DFT-r2SCAN run on Y2AsTe (R-3m), (10-14) surface (remark: on (10−14), next to Y) finished: energy barrier for H2 dissociation from the molecularly adsorbed state (r²SCAN) = 1.12 eV, r2SCAN H2(g) dissociative chemisorption barrier = 0.948 eV, r2SCAN dissociative adsorption energy of H2 (adjacent fragments) = 0.46 eV, energy of the H2 dissociation transition state with the r2SCAN functional = 0.95 eV
DFT-r2SCAN run on SrAg9Ga2(210) surface (I4_1/amd, no. 141) finished: energy of oxygen adsorption with the regularized-restored SCAN (r²SCAN) functional = -0.591 eV, r²SCAN adsorption energy of OOH = 2.25 eV, r2SCAN adsorption energy of O relative to that of OOH = -2.84 eV